First-principles data

compound; method; result
ClV⁺ in 3C-SiC with side Sn+Sn and back Sn at (+2, +2, −2)% strain; PBE (216 sites); "zero-field splitting D 824.5 MHz; contact coupling a of ¹³C at C1 77.9 MHz; dipolar coupling b of ¹³C at C1 21.2 MHz"
NV⁻ in diamond with side Si at (+1, +1, +0.5)% strain; PBE spin-spin tensor; "zero-field splitting D 2944 MHz; rhombic splitting E 436 MHz"